cleavage of adsorbed SiN(C(CH$_3$)(NCH$_3$))(CH$_3$) into surface-bound N,N'-dimethylacetamidinate and Si* on the (111) face of copper, Me-amd: N,N'-dimethylacetamidinate; harmonic transition-state theory on optB88-vdW//rev-vdW-DF2 (remark: the same calculation in rev-vdW-DF2 missed its lab check on barriers); log10 of the forward rate constant in s⁻¹ at 200 °C 6.6; log10 of the forward rate constant in s⁻¹ at 300 °C 7.6; log10 of the forward rate constant in s⁻¹ at 400 °C 8.3; log10(k$_{rev}$/s⁻¹) at 300 °C, per site at unit coverages 11.4
alpha-quartz SiO$_2$, O$_{\mathrm{i}}$-Hf$_{\mathrm{Si}}$, C1 geometry, q = 0; RPBE at r2SCAN's lattice; O–O bond length at the defect 1.566 angstrom
HfZrO4 (Pc), C on O's site next to Si on Hf's site, polar orthorhombic phase, Hf and Zr in alternate (001) planes, charge +4, at a 4-fold site of O, C1 symmetry; DFT (r2SCAN); interatomic distance d_C–O from the defect C, averaged over 2 adjacent O atoms 1.280 angstrom; interatomic distance d_Si–O from the defect Si, averaged over 2 adjacent O atoms 1.666 angstrom; total spin moment m$_{spin}$ 0 μB
Mo on B's site in free-standing monolayer h-BN; r2SCAN+rVV10 (remark: such values missed their lab check); trap level E$_t$ − E$_v$ (1+/0) 0.40 eV; vacuum-referenced (+1/0) charge transition level -5.64 eV
substrate-free HfO$_2$ film with a thickness of 6 cation layers, cut parallel to the (101) plane of the polar Pca21 crystal, polar direction c, 36 Å² surface cell with 1 H⁺ attached to the negative face and 1 OH⁻ to the positive face; r2SCAN+rVV10 (remark: not checked against measurements); E$_{surf}$ (mean of both faces, relative to the crystal and free H2O at 0 K) 1.55 J/m2; formation energy relative to monoclinic P21/c bulk and gas-phase H$_2$O at 0 K 632.7 meV per cation; energy of the parent bulk crystal relative to the bulk monoclinic (P21/c) phase 44.8 meV per cation; reaction energy relative to the bare film per pair of charges added to the surfaces, with uptake of H$_2$O (negative if favorable) -3.593 eV
polar orthorhombic ZrO$_2$ (space group Pca2_1) with 6.25% of the cations replaced by La and 3.12% of the anions replaced by H, 0 GPa, Zr$_{30}$La$_2$O$_{62}$H$_2$ quasirandom supercell, single configuration, single domain, 1-axis on the long axis, 3-axis on the polarization vector as defined from cubic fluorite; DFT (r2SCAN) (remark: not checked against measurements); e33 -1.48 C/m²; e31 -1.94 C/m²; e32 -1.79 C/m²; e15 -0.33 C/m²; e24 0.64 C/m²
product complex of the gas-phase ligand exchange SiH3N(CH3)2 + Al(CH3)3 → SiH2(CH3)(N(CH3)2) + AlH(CH3)2, multiplicity = 1; PBE0-D3(BJ)//ωB97X-D3(BJ) (remark: not checked against measurements); relative enthalpy at 298 K (vs. separated reactants) -107.8 kJ mol⁻¹
AlN in the amorphous state, one Ar atom, in the limiting constriction of one cell, whose centre lies 1.41 Å from the nearest atom of the undistorted network, shortest contact 2.11 Å for Ar···Al; rev-vdW-DF2 on r2SCAN+rVV10 geometries (remark: not checked against measurements; a learned potential made the glass; bonds of the glass change; one of the path's saddles is unconfirmed, so the barrier may be too low; a lower path may be missing); bottleneck energy of the easiest permeation path through the glass, relative to the permeant in vacuum 6.56 eV; activation energy for diffusion, from the most stable site to the top of the easiest path through the glass 4.86 eV
TiN (Fm-3m), O migration by the interstitial mechanism, under 1 bar each of H2O and H2, as if the solution stayed dilute and no compound formed; PBEsol + harmonic transition-state theory on rescaled r2SCAN geometries and vibrations (remark: not checked against measurements); base-10 logarithm of the permeability in atoms per meter per second at 100 °C -58.4; base-10 logarithm of the permeability in atoms per meter per second at 400 °C -23.3; base-10 logarithm of the permeability in atoms per meter per second at 800 °C -6.9
a-InGaZnO$_4$ (cooling rate 270 K/ps), O atom (bonded to 1 In, 1 Ga and 2 Zn at 1.90 to 2.17 Å), quenched, defect-free, sample ID 2; HSE06 on r2SCAN geometries (remark: such values missed their lab check; a learned potential made the glass); oxygen-17 quadrupolar coupling C_Q 2.92 MHz
gaseous SiCl2BrI⁻, doublet, anion of: bromodichloroiodosilane; ωB97X-D3(BJ); Hirshfeld atomic charge of Si 0.13 e; net charge on each Cl atom from Hirshfeld population analysis -0.22 e; Hirshfeld atomic charge of Br -0.31 e; Hirshfeld atomic charge of I -0.38 e; Hirshfeld atomic spin population of silicon 0.41; Hirshfeld ρ$_s$ per Cl atom 0.04
gaseous In(OMe), name: methoxoindium; B2GP-PLYP-D3(BJ)//ωB97X-D3(BJ) (remark: not checked against measurements; more diffuse functions might bind the anion more); EA_adiab 0.09 eV; anion vertical electron detachment energy (VEDE) 0.15 eV